{"compound": "Mg/Ge co-doped rocksalt GaN with 4.17% Mg and 4.17% Ge on the cation sites", "system": "zero pressure, one Ga44Mg2Ge2N48 SQS", "method": "r2SCAN+rVV10", "ECN(Ga)": 6.0, "mean bond length around Ga [angstrom]": 2.104, "ECN(Ge)": 6.0, "mean bond length around Ge [angstrom]": 2.034, "ECN(Mg)": 6.0, "mean bond length around Mg [angstrom]": 2.180}
{"compound": "B3 (zinc blende) GaN containing 18.8 at.% substitutional Ca (cation-site basis) and 6.25% compensating V_N (N-site basis)", "system": "zero pressure, one Ga39Ca9N45 SQS", "method": "r2SCAN+rVV10", "ECN(Ga)": 3.8, "mean bond length around Ga [angstrom]": 1.941, "ECN(Ca)": 3.3, "mean bond length around Ca [angstrom]": 2.265, "ECN(N)": 3.5, "mean bond length around N [angstrom]": 1.954}